compound; system; method; remark; result
a-SiO₂ with an OH site density of 4.1 sites/nm²; "reaction C7H18NO2Si* + H* → C3H9N + C4H10O2Si* at a full inhibitor layer of (3-aminopropyl)triethoxysilane (bound by APTES + H* → SiC7H18NO2* + C2H6O; 1.4 per nm²), 1.45 nm² cell"; transition-state theory on optB88-vdW//r2SCAN+rVV10; "r2SCAN+rVV10 missed its lab check on layers' densities and losses; a higher saddle may lie on the way; one patch of a glass that a learned potential made; the saddle covers only part of the step; the slab has a lower form"; "log10 of net reaction events per site per second at 150 °C, disregarding competing reactions -15.2; log10 of net reaction events per site per second at 250 °C, disregarding competing reactions -9.6; log10 of net reaction events per site per second at 350 °C, disregarding competing reactions -5.8; log10 of net reaction events per site per second at 450 °C, disregarding competing reactions -3.0"
W(110) (clean surface); "reaction SiH2(NEt2)2 → SiH(NEt2)2* + H* (SiH2(NEt2)2 = bis(diethylamino)silane) at a full inhibitor layer of butanethiol (bound by BuSH → C4H9* + S* + ½ H2; 2.7 per nm²), less one molecule per cell,, 1.48 nm² cell, gas at 10 Pa"; transition-state theory on rev-vdW-DF2//r2SCAN+rVV10; "not checked against measurements; an unconfirmed saddle; assumes that the H is carried off; with estimated vibrations"; "log10 of net reaction events per site per second at 150 °C, disregarding competing reactions 4.3; log10 of net reaction events per site per second at 250 °C, disregarding competing reactions 4.2; log10 of net reaction events per site per second at 350 °C, disregarding competing reactions 4.2"
pristine (100) surface of TiN; "reaction Mo(cht)(CO)3 → Mo(cht)(CO)2* + CO* (Mo(cht)(CO)3 = tricarbonyl(cycloheptatriene)molybdenum) at a full inhibitor layer of butanethiol (bound by BuSH → C4H9S* + ½ H2; 5.6 per nm²), 1.78 nm² cell, gas at 10 Pa"; transition-state theory on rev-vdW-DF2//r2SCAN+rVV10; "not checked against measurements; from a constrained structure, not a true saddle; its electronic state is in doubt; the final products' energy is unknown; the reference layer relaxed to a lower form; with estimated vibrations"; "log10 of net reaction events per site per second at 150 °C, disregarding competing reactions -86.5; log10 of net reaction events per site per second at 250 °C, disregarding competing reactions -70.6; log10 of net reaction events per site per second at 350 °C, disregarding competing reactions -59.8"
Cu(111) (clean surface); "reaction triazole → C2H2N3* + H* (by C-H scission; triazole = 1,2,4-triazole), 0.88 nm² cell, gas at 10 Pa"; transition-state theory on optB88-vdW//r2SCAN+rVV10; "r2SCAN+rVV10 missed its lab check on sticking probabilities; assumes that the H is carried off; with estimated vibrations"; "log10 of net reaction events per site per second at 150 °C, disregarding competing reactions -4.8; log10 of net reaction events per site per second at 250 °C, disregarding competing reactions -3.8; log10 of net reaction events per site per second at 350 °C, disregarding competing reactions -3.1; log10 of net reaction events per site per second at 450 °C, disregarding competing reactions -2.6"
m-ZrO₂(1̄11) hydroxylated with 4.5 bridging OH nm⁻²; reaction Hf(MeCp)2Me(OMe) → Hf(MeCp)2(OMe)* + Me* (Hf(MeCp)2Me(OMe) = methoxo(methyl)bis(methylcyclopentadienyl)hafnium), 1.33 nm² cell, gas at 10 Pa; transition-state theory on ωB97M-V//r2SCAN+rVV10; "r2SCAN+rVV10 missed its lab check on sticking probabilities; includes a rearrangement of the surface; the product can fall back, so it assumes a further step that takes 1 s; with estimated vibrations"; "log10 of net reaction events per site per second at 150 °C, disregarding competing reactions -0.6; log10 of net reaction events per site per second at 250 °C, disregarding competing reactions -1.4; log10 of net reaction events per site per second at 350 °C, disregarding competing reactions -3.9; log10 of net reaction events per site per second at 450 °C, disregarding competing reactions -5.7"
wz-CoO(0001) with 5.7 bridging OH nm⁻², as a model of the native oxide on cobalt; "reaction MoCl5 → MoCl4* + Cl* at a full inhibitor layer of acetylacetone (enol) (bound by Hacac + OH* → C5H7O2* + H2O; 2.8 per nm²), less one molecule per cell,, 1.40 nm² cell, gas at 10 Pa"; transition-state theory on optB88-vdW//r2SCAN+rVV10; "not checked against measurements; a product has no bond to the surface, and might desorb; a surface atom is drawn up, over an unknown barrier; its electronic state is in doubt; the product can fall back, so it assumes a further step that takes 1 s; this method nearly closes the oxide's gap; with estimated vibrations"; "log10 of net reaction events per site per second at 250 °C, disregarding competing reactions -8.4; log10 of net reaction events per site per second at 400 °C, disregarding competing reactions -6.4; log10 of net reaction events per site per second at 550 °C, disregarding competing reactions -5.1"
Ru(0001) (clean surface); "reaction RuO4 → RuO3* + O* at a full inhibitor layer of 1,2,4-triazole (bound by triazole → C2H3N3*; 3.8 per nm²), less one molecule per cell,, 1.57 nm² cell, gas at 10 Pa"; transition-state theory on optB88-vdW//r2SCAN+rVV10; "not checked against measurements; from a constrained structure, not a true saddle; with estimated vibrations"; "log10 of net reaction events per site per second at 150 °C, disregarding competing reactions 4.3; log10 of net reaction events per site per second at 250 °C, disregarding competing reactions 4.3; log10 of net reaction events per site per second at 350 °C, disregarding competing reactions 4.2"
4H-SiC(0001), with one H on each top Si atom; reaction Si-H* + BuSH → Si-SBu* + H2 (BuSH = butanethiol), 0.98 nm² cell, gas at 10 Pa; transition-state theory on ωB97M-V//r2SCAN+rVV10; "r2SCAN+rVV10 missed its lab check on sticking probabilities; on the hexagonally stacked one of this polytype's two terraces"; "log10 of net reaction events per site per second at 150 °C, disregarding competing reactions -24.6; log10 of net reaction events per site per second at 250 °C, disregarding competing reactions -20.0; log10 of net reaction events per site per second at 350 °C, disregarding competing reactions -16.9; log10 of net reaction events per site per second at 450 °C, disregarding competing reactions -14.6"
Cu2O(100) with 5.6 bridging OH per nm² (a model of copper's native oxide); "reaction [C2H3O2]* + Ru(tmm)(CO)3 → [C2H3O2]Ru(tmm)(CO)2* + CO (Ru(tmm)(CO)3 = tricarbonyl(trimethylenemethane)ruthenium) at a full inhibitor layer of acetic acid (bound by AcOH + OH* → C2H3O2* + H2O; 5.6 per nm²), 1.43 nm² cell, gas at 10 Pa"; transition-state theory on HSE06-D3(BJ)//r2SCAN+rVV10; "not checked against measurements; an unconfirmed saddle; the separated products may be too high; with estimated vibrations"; "log10 of net reaction events per site per second at 150 °C, disregarding competing reactions -17.2; log10 of net reaction events per site per second at 250 °C, disregarding competing reactions -14.2; log10 of net reaction events per site per second at 350 °C, disregarding competing reactions -12.1"
a-Si₂N₂O (NH₂: 1.7 nm⁻², OH: 3.4 nm⁻², NH: 3.4 nm⁻²); reaction O-H* + Ru(tmm)(CO)3 → O-Ru(CO)3(tmm·H)* (Ru(tmm)(CO)3 = tricarbonyl(trimethylenemethane)ruthenium), 1.18 nm² cell, gas at 10 Pa; transition-state theory on HSE06-D3(BJ)//r2SCAN+rVV10; "r2SCAN+rVV10 missed its lab check on sticking probabilities; its edge-sharing tetrahedra may be unusually reactive; one patch of a glass that a learned potential made; the product can fall back, so it assumes a further step that takes 1 s; the slab has a lower form"; "log10 of net reaction events per site per second at 150 °C, disregarding competing reactions -8.9; log10 of net reaction events per site per second at 250 °C, disregarding competing reactions -9.9; log10 of net reaction events per site per second at 350 °C, disregarding competing reactions -10.5; log10 of net reaction events per site per second at 450 °C, disregarding competing reactions -11.0"
a-Si₃N₄ slab terminated by NH₂ (4.3 nm⁻²) and NH (4.3 nm⁻²); "reaction N-H* + WCl5 → N-WCl4* + HCl at a full inhibitor layer of acetylacetone (enol) (bound by Hacac + NH2* → C5H7O2* + NH3; 3.4 per nm²), 1.16 nm² cell, gas at 10 Pa"; transition-state theory on r2SCAN+rVV10; "not checked against measurements; a structure isn't fully relaxed; from a constrained structure, not a true saddle; its edge-sharing tetrahedra may be unusually reactive; one patch of a glass that a learned potential made; other bonds change too; the final products' energy is unknown; the slab has a lower form; with estimated vibrations"; "log10 of net reaction events per site per second at 250 °C, disregarding competing reactions -30.9; log10 of net reaction events per site per second at 400 °C, disregarding competing reactions -23.4; log10 of net reaction events per site per second at 550 °C, disregarding competing reactions -19.4"
a-Ta₂O₅ with an OH site density of 4.7 sites/nm²; reaction O-H* + Ru(PhEt)(Et-chd) → O-Ru(Et-chd)(PhEt·H)* (Ru(PhEt)(Et-chd) = (1-ethyl-1,4-cyclohexadiene)(ethylbenzene)ruthenium), 1.27 nm² cell, gas at 10 Pa; transition-state theory on HSE06-D3(BJ)//r2SCAN+rVV10; "r2SCAN+rVV10 missed its lab check on sticking probabilities; a lower path may exist; one patch of a glass that a learned potential made; the path runs on past a lower product; the product can fall back, so it assumes a further step that takes 1 s; the slab has a lower form; with estimated vibrations"; "log10 of net reaction events per site per second at 150 °C, disregarding competing reactions -9.5; log10 of net reaction events per site per second at 250 °C, disregarding competing reactions -8.0; log10 of net reaction events per site per second at 350 °C, disregarding competing reactions -8.6; log10 of net reaction events per site per second at 450 °C, disregarding competing reactions -9.6"
a-HfO₂ with an OH site density of 6.7 sites/nm²; "reaction O-H* + HfI4 → O-HfI3* + HI at a full inhibitor layer of trimethoxy(propyl)silane (bound by Si(nPr)(OMe)3 + H* → SiC5H13O2* + CH4O; 2.5 per nm²), 1.19 nm² cell, gas at 10 Pa"; transition-state theory on optB88-vdW//r2SCAN+rVV10; "not checked against measurements; an unconfirmed saddle; one patch of a glass that a learned potential made; the separated products may be too high; with estimated vibrations"; "log10 of net reaction events per site per second at 150 °C, disregarding competing reactions -6.8; log10 of net reaction events per site per second at 250 °C, disregarding competing reactions -5.9; log10 of net reaction events per site per second at 350 °C, disregarding competing reactions -5.2"
Si(100)-(2×1):H with one H per dimer atom; "reaction Mo(MeCp)(CO)2(NO) → MoC8H7NO3* (in which the surface's Si-Si bond parts; Mo(MeCp)(CO)2(NO) = dicarbonyl(methylcyclopentadienyl)(nitrosyl)molybdenum), 1.18 nm² cell, gas at 10 Pa"; transition-state theory on rev-vdW-DF2//r2SCAN+rVV10; "this method missed its lab check on sticking probabilities; a higher saddle may lie on the way; other bonds change too; with estimated vibrations"; "log10 of net reaction events per site per second at 150 °C, disregarding competing reactions -24.9; log10 of net reaction events per site per second at 250 °C, disregarding competing reactions -20.4; log10 of net reaction events per site per second at 350 °C, disregarding competing reactions -17.3; log10 of net reaction events per site per second at 450 °C, disregarding competing reactions -15.0"
Mo(110) (clean surface); "reaction MoO2(acac)2 → C10H13MoO6* + H* (by C-H scission; MoO2(acac)2 = bis(acetylacetonato)dioxomolybdenum) at a full inhibitor layer of acetic acid (bound by AcOH → C2H3O* + O* + ½ H2; 3.9 per nm²), 1.54 nm² cell, gas at 10 Pa"; transition-state theory on r2SCAN+rVV10; "not checked against measurements; assumes that the H is carried off; with estimated vibrations"; "log10 of net reaction events per site per second at 150 °C, disregarding competing reactions -29.7; log10 of net reaction events per site per second at 250 °C, disregarding competing reactions -21.5; log10 of net reaction events per site per second at 350 °C, disregarding competing reactions -16.0"
2×1 reconstruction of the Si₀.₅Ge₀.₅ (100) surface terminated with one hydrogen per dimerized atom; reaction Ge-H* + PCl3 → Ge-Cl* + PHCl2, 1.22 nm² cell, gas at 10 Pa; transition-state theory on optB88-vdW//r2SCAN+rVV10; "r2SCAN+rVV10 missed its lab check on sticking probabilities; a lower path may exist; one random arrangement of the alloy"; "log10 of net reaction events per site per second at 150 °C, disregarding competing reactions -8.1; log10 of net reaction events per site per second at 250 °C, disregarding competing reactions -6.5; log10 of net reaction events per site per second at 350 °C, disregarding competing reactions -5.4; log10 of net reaction events per site per second at 450 °C, disregarding competing reactions -4.6"
native oxide of molybdenum, modeled as amorphous MoO₃ with 4.1 OH per nm²; "reaction C3H9OSi* + H2O → C3H10OSi + OH* at a full inhibitor layer of (dimethylamino)trimethylsilane (bound by SiMe3(NMe2) + H* → SiC3H9* + C2H7N; 2.7 per nm²), 1.46 nm² cell, gas at 10 Pa"; transition-state theory on r2SCAN+rVV10; "this method missed its lab check on layers' densities and losses; a higher saddle may lie on the way; one patch of a glass that a learned potential made; the loss may only thin the layer"; "log10 of net reaction events per site per second at 150 °C, disregarding competing reactions -1.2; log10 of net reaction events per site per second at 250 °C, disregarding competing reactions -0.6; log10 of net reaction events per site per second at 350 °C, disregarding competing reactions -0.4; log10 of net reaction events per site per second at 450 °C, disregarding competing reactions -0.2"
a-Al₂O₃ with an OH site density of 7.2 sites/nm²; "reaction [C2H5O]* + MoO2Cl2 → Cl* + [C2H5O]MoO2Cl at a full inhibitor layer of ethanol (bound by EtOH + OH* → C2H5O* + H2O; 5.4 per nm²), less one molecule per cell,, 1.11 nm² cell, gas at 10 Pa"; transition-state theory on HSE06-D3(BJ)//r2SCAN+rVV10; "not checked against measurements; one patch of a glass that a learned potential made; the slab has a lower form; with estimated vibrations"; "log10 of net reaction events per site per second at 250 °C, disregarding competing reactions 3.8; log10 of net reaction events per site per second at 400 °C, disregarding competing reactions 2.8; log10 of net reaction events per site per second at 550 °C, disregarding competing reactions 2.1"